Simulation summary

[r2SCAN] Ba2Si3Te2O12 (Fdd2), (120) surface (remark: perhaps lowered by a distortion): surface formation energy = 0.90 J/m^2
[r²SCAN+U] PtNiO3(0 0 1) (C2/m): surface formation energy = 0.94 J/m^2
[r2SCAN] Mo2B(1 3 1) (Fddd): surface formation energy = 3.04 J/m^2
[PBEsol] PtY2O5(6 0 -1) (C2/m): surface formation energy = 1.26 J/m^2
[r2SCAN] WNb4Si3(4 1 1) (I4/mcm): surface formation energy = 2.51 J/m^2
[r2SCAN] Co2Fe7(0001) (P-3m1): surface formation energy = 2.83 J/m^2
[r²SCAN+rVV10] (NO)F·3HF(1 1 1) (Cc) (remark: may be polar): surface formation energy = 0.30 J/m^2
[r2SCAN] TiVMoB6 (P6mm), (10-12) surface: surface formation energy = 2.55 J/m^2
[r2SCAN] Ta2YO5N(0 0 1) (Pna2_1): surface formation energy = 1.43 J/m^2
[r²SCAN+rVV10] RuN3Cl2 (C2/m), (10-2) surface: surface formation energy = 0.09 J/m^2
[r²SCAN+rVV10] ZrRaS3(0 1 0) (Pnma) (remark: may be polar): surface formation energy = 0.73 J/m^2
[r²SCAN+rVV10] Au4Ba8AsP3(1 1 1) (Pm-3m): surface formation energy = 0.66 J/m^2
[r2SCAN] TiReC2 (P63/mmc), (20-21) surface: surface formation energy = 2.11 J/m^2
[r2SCAN] Ac2Po3S2(0 1 0) (Cmcm): surface formation energy = 0.05 J/m^2
[r2SCAN] Zn2GaO2N (P3m1), (01-13) surface (remark: may be polar): surface formation energy = 1.61 J/m^2
[r2SCAN] UBiBaCsO7(0 1 0) (Imma): surface formation energy = 0.88 J/m^2
[r2SCAN] TaLuPb2O6(01-15) (R3): surface formation energy = 1.04 J/m^2
[r2SCAN] α-NbO2(1 3 0): surface formation energy = 1.25 J/m^2
[r²SCAN+rVV10] AlGaSi2As2(11-20) (P6_3mc): surface formation energy = 1.13 J/m^2
[r2SCAN] TlZn10Hg(1 1 0) (I4_1/amd): surface formation energy = 0.61 J/m^2
[r²SCAN+U] FeNbO4 (C2/m), (110) surface: surface formation energy = 0.83 J/m^2
[r²SCAN+rVV10] RbPrCdSe3 (Cmcm), (010) surface: surface formation energy = 0.33 J/m^2
[r²SCAN+rVV10] Sn2LiNaBr3Cl3(10-11) (R3): surface formation energy = 0.23 J/m^2
[r²SCAN+U] Mo4BiLu7O24(0 1 3) (P1): surface formation energy = 0.85 J/m^2